Simulation summary

wurtzite gallium mononitride, V_{Ga}–V_{N} pair, charge -1, spin 1/2, about C1 symmetry, nucleus: Ga with 4 N at 1.95 Å, 3.49 Å from the atom with the most spin by r2SCAN on HSE06 geometries (remark: the isotropic part lacks core polarization; in a test radical the isotropic part was over 25% off the all-electron value) -> isotropic ⁶⁹Ga hyperfine coupling a -8.82 MHz, axial ⁶⁹Ga hyperfine coupling b (A∥ = a + 2b) 0.50 MHz
beta-Ga2O3 in C2/m, N on O's site, charge +2, spin 1/2, on the O site with 3 Ga at a mean 1.91 Å, about C1 symmetry, nucleus: Ga with 3 O at 1.81 to 1.84 Å and 1 N at 1.95 Å, 1.95 Å from the atom with the most spin by DD-PBE0 on HSE06 geometries (remark: the isotropic part lacks core polarization) -> isotropic ⁶⁹Ga hyperfine coupling a -86.9 MHz, axial ⁶⁹Ga hyperfine coupling b (A∥ = a + 2b) 3.25 MHz